First-principles data

Crystal, Space group, System, Theory, Result
W2CoB2, "Immm, orthorhombic", -, PBEsol + spin-orbit coupling, phonon energy below which half of the resistivity at 77 K lies 20 meV
SrCaTi2Ge2O10, "P21, monoclinic", -, r2SCAN, elastic constant (C11) 191 GPa; elastic constant (C12) 72.9 GPa; elastic constant (C13) 62.8 GPa; elastic constant (C22) 271 GPa; elastic constant (C23) 77.0 GPa; elastic constant (C33) 205 GPa
CdInSbSe, "R3m, rhombohedral", -, r²SCAN+rVV10, energy of formation -0.43 eV/atom
Mn2Co21B6, Fm-3m, at 300 K, r2SCAN, median free path (heat carriers) 24 nm; median speed (heat carriers) 3.1 km/s; median lifetime (heat carriers) 8.2 ps